First-principles data

compound & symmetry & method & remark & result & lab value \\
\hline
trigonal BaIO$_6$Y & P312 & r2SCAN & - & atomic volume 16.9 Å3/atom & - \\
LiBe2F5 & C2 & r2SCAN+rVV10 & - & theoretical density 2.39 g/cm³; cohesion energy 5.11 eV atom⁻¹ & - \\
orthorhombic BaBiLi & Pnma & HSE06+D3 & - & net spin moment 0.00 μ_B/atom & - \\
TlICl & P21/c & HSE06 & - & computed band gap 2.52 eV & - \\
hexagonal Hg$_3$Li$_5$ & P6$_3$/mcm & PBEsol & - & net spin moment 0.00 μ_B/atom & - \\
Cs2Li2ZrPo4 & C2/m & r2SCAN & without LO-TO splitting & highest phonon wavenumber at q = 0 (without LO–TO splitting) 328 cm-1 & - \\
Li4UO5 & I4/m & r2SCAN+rVV10 & - & atomic volume 9.8 Å3/atom & - \\
Sr2LuIn3O8 & Pmn21 & r2SCAN & - & theoretical density 7.24 g/cm³; energy above the lowest-energy combination of other phases 8 meV/atom; cohesion energy 5.29 eV atom⁻¹ & - \\
orthorhombic FO$_6$P$_2$Y & I2$_1$2$_1$2$_1$ & r2SCAN & - & enthalpy of formation -2.94 eV atom⁻¹ & - \\
tetragonal CaNa$_2$RhSi & P4/nmm & r2SCAN & - & atomic volume 27.2 Å3/atom & - \\
HgAs2O6 & P-31m & r2SCAN+rVV10 & - & theoretical density 7.25 g/cm³; energy above the lowest-energy combination of other phases -71 meV/atom; cohesion energy 3.87 eV atom⁻¹ & - \\
tetragonal AsSSc & P4/nmm & PBEsol & - & enthalpy of formation -1.43 eV atom⁻¹ & - \\
monoclinic GaO$_6$RbSn$_2$ & C2/m & an optimally tuned hybrid (PBE-based, with a spin-orbit correction) & - & computed energy difference ΔE$_g$ between the smallest direct and fundamental band gaps using the optimally tuned (OT) hybrid 0.05 eV & - \\
cubic CaH$_6$RbRh & F$\bar{4}$3m & r2SCAN & without LO-TO splitting & highest phonon wavenumber at q = 0 (without LO–TO splitting) 1897 cm-1 & - \\
rhombohedral CaF$_6$Si & R$\bar{3}$ & r2SCAN & - & enthalpy of formation -3.77 eV atom⁻¹ & CaF6Si (tetragonal): formation enthalpy -2824 kJ/mol (298.15 K) \\
orthorhombic P$_3$Tc & Pnma & r2SCAN & - & theoretical density 5.14 g/cm³; cohesion energy 4.63 eV atom⁻¹ & - \\
rhombohedral CCs$_3$FO$_3$ & R$\bar{3}$c & r2SCAN & - & net spin moment 0.00 μ_B/atom & - \\
RbVMoO6 & Pnma & r2SCAN & without LO-TO splitting & highest phonon wavenumber at q = 0 (without LO–TO splitting) 1038 cm-1 & - \\
tetragonal Ba$_2$Sb$_3$Zn$_2$ & I4/mmm & r2SCAN+rVV10 & - & solar-weighted absorptance of a planar surface 61 %; localised surface plasmon Q factor (−ε$_1$/ε$_2$) for 1550 nm light 0.73; R(1550 nm) 63 %; visible light transmission (VLT) at 10 nm film thickness 35 %; difference in reflectivity between polarization directions at a wavelength of 1550 nm 45 points; intermediate-to-maximum principal plasma frequency ratio 1 & - \\
tetragonal Au$_3$H$_7$Li$_2$V$_8$ & I4mm & r2SCAN & - & net spin moment 0.00 μ_B/atom & - \\
rhombohedral CaN$_2$Ta & R$\bar{3}$m & isotropic Eliashberg theory in PBEsol & - & T$_c$ (isotropic Migdal–Eliashberg) 11.2 K & - \\
tetragonal RuTh$_2$ & I4/mcm & PBEsol & - & theoretical density 12.82 g/cm³; electronic density of states at the Fermi level N(E$_F$) 0.97 per eV per atom & - \\
orthorhombic N$_3$NbO$_2$Ti$_2$ & Cmcm & r2SCAN & - & net spin moment 0.00 μ_B/atom & - \\
orthorhombic AgS$_2$Tm & Pmma & r2SCAN+rVV10 & 4f moments left out & net spin moment 0.00 μ_B/atom & - \\